First-principles data

alpha-quartz SiO2 [P3221], S on O's site next to a vacancy of O, net spin 0 μB at charge 0 and 1 μB at charge -1 | HISS (remark: the same atoms are lower as another defect; this method missed its lab check) | (0/-1) CTL above the VBM 8.44 eV | (0/-1) CTL below the CBM 0.53 eV
Sr-substituted polar orthorhombic ZrO₂ with Sr on 3.12% of cation sites and 1.56% of the O sites vacant to compensate it, (111) epitaxial film, biaxial strain of +2%, alloy modelled by one Zr₃₁SrO₆₃ SQS, spatially uniform switching by oxygen transit through the metal planes, via Pbcm | DFT (PBEsol) (remark: not checked against measurements) | ferroelectric switching energy barrier 139.8 meV per formula unit | ΔE between final and initial polarization states, E_final − E_initial, with dopants kept on their original sites -0.7 meV per formula unit | spontaneous polarization P_s (half the switched charge along c) 68.6 μC/cm2
amorphous 1:2:1 indium-gallium-zinc oxide, O atom (bonded to 3 Ga; 2.60 Å from the defect) at interstitial H (charge -1; as H on metal; nearest metals Ga at 1.7 Å, Zn at 1.7 Å, Ga at 2.5 Å, Zn at 2.7 Å and Ga at 3.0 Å) | DFT (r2SCAN) (remark: such values missed their lab check; a learned potential made the glass; usually not the lowest form at this charge; includes a lasting rearrangement of the glass) | electric quadrupole coupling constant C_Q of the O-17 nucleus 5.43 MHz | electric-field-gradient (EFG) asymmetry η 0.21
Mo(CH₃)Cl(a) → Mo(CH₃)(a) + Cl(a) on the Mo(321) facet | non-spin-polarized r²SCAN+rVV10//rev-vdW-DF2 (remark: the same calculation in rev-vdW-DF2 missed its lab check; these minima needn't be the lowest) | E_a (forward, from the last local minimum before the TS) 0.057 eV | barrier of the reverse reaction from the nearest minimum on the product side of the transition state 0.060 eV
intermediate of the gas-phase reaction MoOCl4 + Si(OSiH3)3 → MoCl4 + Si(O)(OSiH3)3, doublet, with both the old and the new bonds; second reactant: a molecular model of an E′ centre, which is a threefold Si with an unpaired electron; surface modeled: silica | ωB97X-D3(BJ) | entropy with respect to the infinitely separated reactants (298 K, 1 bar) -206.2 J/(mol K) | Σq_Hirshfeld (atoms of reactant 1) -0.19 e | α minus β electron population on the first reactant's atoms 1.00
amorphous ternary oxide containing gallium and zinc in a mole ratio of 5 to 1, O atom (bonded to 2 Ga and 1 Zn; 3.19 Å from the defect) at an O vacancy holding one H (charge -1; as H on metal; the missing O was bonded to 2 Ga and 1 Zn; nearest metals Ga at 1.2 Å, Ga at 1.8 Å, Zn at 2.5 Å, Ga at 3.3 Å and Ga at 3.3 Å) | LAK on r²SCAN geometries (remark: such values missed their lab check; a learned potential made the glass; metals trap two of the electrons, and in HSE06 such forms are almost never as stable as charge +1) | electric quadrupole coupling constant C_Q of the O-17 nucleus 5.27 MHz
the B20 CoSi(001) / 7.8 C atoms per nm² / B20 CoSi(001) junction, listed from the bottom up, close-packed rows parallel | LDA + Landauer transport (remark: the same calculation in r2SCAN missed its lab check on sharp joins of pure metals; an idealized interface; sensitive to the cell, as the crystal has few channels; its magnetic state is unsure; a lower structure may exist) | spin-resolved specific resistance (spin up) 82.6 fΩ m² | specific resistance of the spin-down channel 82.7 fΩ m²
decomposition of surface-bound CH₂CH to surface-bound CH₂ and CH on silicon-terminated TaSi₂(101̄2) | rev-vdW-DF2 | stretched C–C distance of the dissociating bond in the transition state 1.96 Å | magnitude of the imaginary vibrational wavenumber at the saddle point, slab kept rigid 367 cm^-1 | net Bader charge of the adsorbate at the transition state -1.85 e | ZPE difference between transition state and initial state -0.08 eV
unsupported 4-cation-layer ZrO₂ (110) slab cleaved from the centrosymmetric orthorhombic Pbcn phase, clean slab, indexed to a 5.0 × 5.6 × 5.2 Å bulk cell | r²SCAN+rVV10 (remark: not checked against measurements; the Pbcn crystal isn't quite a minimum; it may have no barrier to the lower form; only metastable; the k-mesh can miss a band edge) | χ (bulk CBM, two-surface average) 1.52 eV
La on W's site in free-standing monolayer 2H-WSe2 | rev-vdW-DF2 (remark: a further charge may be stable) | thermodynamically stable charge state with the Fermi level at mid-gap -1 e
pair of bare Mo(110) and, as its reference, amorphous SiO₂ with 4.1 OH/nm², initial uptake of MoOCl4 after the inhibitor butanal (100 Pa; a layer with a one-molecule gap in each cell wherever it stays), p_precursor = 10 Pa | transition-state theory on rev-vdW-DF2//r²SCAN+rVV10 (no better than guessing on published processes) (remark: this method missed its lab check on sticking probabilities; first steps on ideal surfaces, not a film's selectivity; one patch of a glass that a learned potential made; the limits are for a further step that takes 1 s or no time; the slab has a lower form; this approach missed its lab check on selectivity; uptake on Mo(110) is rough) | lower bound on the uptake rate on Mo(110) relative to that on SiO₂ at 250 °C, as log10 -1.0 | lower bound on the uptake rate on Mo(110) relative to that on SiO₂ at 400 °C, as log10 -3.6 | lower bound on the uptake rate on Mo(110) relative to that on SiO₂ at 550 °C, as log10 -5.3 | upper limit of the log10 uptake-rate ratio Mo(110)/SiO₂ at 250 °C 2.3 | upper limit of the log10 uptake-rate ratio Mo(110)/SiO₂ at 400 °C 2.7 | upper limit of the log10 uptake-rate ratio Mo(110)/SiO₂ at 550 °C 2.7
ligand dissociation AlH(N(CH₃)₃)* → AlH* + N(CH₃)₃* on the Al/Rh-terminated (110) facet of RhAl | rev-vdW-DF2 (remark: further bonds break past the saddle) | Al-N bond length in the transition state (breaking bond) 3.64 Å | magnitude of the imaginary vibrational wavenumber at the saddle point, slab kept rigid 52 cm^-1 | net Bader charge of the adsorbate at the transition state 0.77 e | ZPE difference between transition state and initial state -0.10 eV
Mg-doped antipolar orthorhombic Pbca Hf₀.₅Zr₀.₅O₂ with 3.12% Mg on the cation sites and 1.56% charge-compensating O vacancies on the O sites, epitaxially strained to the (001) plane of the polar phase at 0% biaxial strain, in its own lowest-energy orientation, single Zr₁₆Hf₁₅MgO₆₃ SQS | HSE06 on r²SCAN+rVV10 geometries (remark: not checked against measurements) | shift of the highest occupied level from its position in the polar Pca2_1 film, using anion alignment -0.10 eV | CBM position referenced to the CBM of the polar Pca21 film, using anion alignment 0.06 eV
low-density a-InGaZnO₄ model with ρ = 5.24 g·cm⁻³, O atom (bonded to 3 In and 1 Ga at 1.91 to 2.23 Å), sample 8, generated by quenching, no defect introduced | r²SCAN with semicore states (remark: such values missed their lab check; a learned potential made the glass) | electric quadrupole coupling constant C_Q of the O-17 nucleus -1.81 MHz
gas-phase ion-pair formation e⁻ + GeCl2(NHMe2) → GeCl2⁻ + HNMe2⁺ + e⁻ | B2GP-PLYP-D3(BJ)//ωB97X-D3(BJ) (remark: not checked against measurements) | thermodynamic threshold energy at 0 K 7.96 eV
CaF2 [Fm-3m], cleavage on the (111) plane, fluorite-type structure, cut between atomic planes 1.57 Å apart, with F outermost on both sides | DFT (r2SCAN) (remark: not checked against measurements) | relaxed work of separation W_sep in the 1×1 surface cell (both surfaces combined) 0.993 J/m2 | rigid decohesion energy (sum over both surfaces, no relaxation) 0.996 J/m2 | σ_max of the rigid traction–separation curve 8.92 GPa | displacement jump at peak traction 0.36 Å | ideal work of separation per severed bond (no relaxation) 0.16 eV